First-principles data

| Crystal | Space group | Case | Functional | Remark | Surface energy σ [J m⁻²] |
|---|---|---|---|---|---|
| Co3PtAl4(301) | #123 | - | r²SCAN | - | 2.17 |
| TlBaAg2Cu2Se4 | Cmm2 | (131) surface | r²SCAN | - | 0.29 |
| RuOsSi4(211) | #64 | - | r²SCAN | - | 2.01 |
| braggite PdPt3S4(101) | - | - | r²SCAN | - | 1.05 |
| La3Ti2Ge4N11(111) | #7 | - | r²SCAN | may be polar | 1.43 |
| BaCaN4(110) | #12 | - | LDA | - | 0.77 |
| TlTaO3F2(71-1) | #9 | - | r²SCAN | perhaps lowered by a distortion | 0.80 |
| ZnPbP8(10-2) | #11 | - | r²SCAN | - | 0.46 |
| KAgZn2As2Se6(011) | #23 | - | r²SCAN | - | 0.28 |
| TlBi | P21/m | (011) surface | r²SCAN | perhaps lowered by a distortion | 0.24 |
| Cu2VTe2(100) | #122 | - | r2SCAN+rVV10 | - | 0.54 |
| Cs2CdGeSe4(11-1) | #15 | - | r2SCAN+rVV10 | - | 0.30 |